| Formula | Space group | Case | Theory | Result |
|---|---|---|---|---|
| CrAsO4 | Pnma | - | r2SCAN+U | E_hull 19 meV atom⁻¹; density ρ 4.70 g cm⁻³ |
| rhombohedral Ge2 S1 Se1 | R3m | neutral missing selenium atom, Se-rich growth conditions | r2SCAN+rVV10 | formation energy E_f 2.2 eV |
| Th2O(PO4)2 | Cmce | La on Th's site | r2SCAN with HSE06 band edges | zero-phonon line (ZPL) for electron capture at q = 0 5.53 eV; structural relaxation energy after a defect of charge 0 captures an electron 1.69 eV; avg. phonon energy (e⁻ capture at q = 0) 50 meV; lower bound on the Huang–Rhys factor S for electron capture in charge state 0 33.7; classical NMP barrier (e⁻ capture, initial charge state 0) 2.17 eV; photoluminescence peak energy for radiative recombination of a conduction-band electron with the defect in charge state 0 3.83 eV |
| MnCuSb | F-43m | (311) surface, ending in Mn over Sb and, on the other side, ending in Cu over Sb | r2SCAN | surface energy averaged over both terminations 0.95 J m-2; azimuthally averaged mean surface stress (tensile > 0) 0.2 N/m |
| cubic Fe1 V3(110) surface | Pm-3n | terminated by half a layer of V, with V and Fe beneath | r2SCAN | work function φ 3.6 eV |
| trigonal As4 Ca3 Cu2 Zn2 | P-3m1 | dysprosium substitutional on calcium, position 1a, x/a = 0, y/b = 0, z/c = 0 | r2SCAN with HSE06 band edges | number of unpaired electrons outside 4f shells in charge state +1 0.00; number of unpaired electrons outside 4f shells in charge state 0 1 |
| monoclinic La2 O9 Si3(100) surface | C2/m | O-terminated, with LaO beneath, from the bulk band edges | r2SCAN | electron affinity χ 1.3 eV |
| rock-salt HfN | Fm-3m | (100) surface, ending in HfN over HfN | r2SCAN | surface relaxation Δz of the outer Hf atoms (relative to the slab center, outward positive) -0.11 angstrom; surface relaxation Δz of the outer N atoms (relative to the slab center, outward positive) 0.07 angstrom |